1. tetragonal HgLi$_2$Te$_2$ (I4/mmm, No. 139): r2SCAN+D3(BJ) volume 29 Å³/atom
2. tetragonal Mo$_3$Nb$_2$Ta$_4$W$_3$ (I4/mmm, No. 139): PBEsol volume 16 Å³/atom
3. orthorhombic Br$_4$O$_4$Sc$_3$V (Fmm2, No. 42), at 1.5 GPa: HSE06+D3(BJ) computed band gap 3.1 eV
4. monoclinic Ba$_2$O$_5$Y$_2$ (C2/m, No. 12): MACE-MPA-0 (machine-learned potential) volume 18 Å³/atom
5. trigonal Ca$_2$F$_2$S (P$\bar{3}$m1, No. 164): vdW-DF2 (remark: without LO-TO splitting) highest zone-center phonon frequency 318 cm-1
6. tetragonal HfO$_4$Pb (I4$_1$/a, No. 88): SOGGA computed band gap 1.4 eV
7. hexagonal AlRh$_6$Si$_4$ (P$\bar{6}$m2, No. 187): PET-MAD-S 1.6 (machine-learned potential) elastic constant C44 91.82 GPa, Poisson's ratio (Hill average) 0.355, longitudinal speed of sound in a polycrystal 5.928 km/s, transverse speed of sound in a polycrystal 2.809 km/s, elastic Debye temperature 391.9 K
8. In2GaAlSb3As (P1): HSE06 volume 30 Å³/atom
9. cubic Li$_2$PTl (Fm$\bar{3}$m, No. 225): PBEsol longitudinal speed of sound in a polycrystal 3.435 km/s, transverse speed of sound in a polycrystal 1.793 km/s, elastic Debye temperature 231.4 K
10. rhombohedral Ga$_4$HgSb$_4$Te (R3m, No. 160), uniaxial strain ε = +1% along [11$\bar{2}$0]: HSE06 computed smallest direct gap 0.430 eV, energy relative to the unstrained cell 0.742 meV/atom, uniaxial stress, positive in tension 0.791 GPa
11. orthorhombic NaAcPb2Se2S2 (Imm2): PBEsol hole mass (harmonic mean over directions) 0.133 m_e, highest zone-centre vibration of the computed cell 219.6 cm⁻¹, energy of mixing from NaAcPb2S4 and NaAcPb2Se4 in the I4/mmm structure 7.219 meV/atom
12. CuPt-ordered InAlP2 (R3m), +1% uniaxial strain along [0001]: MACE-MPA-0 (machine-learned potential) energy relative to the unstrained cell 0.961 meV/atom, uniaxial stress, positive in tension 1.309 GPa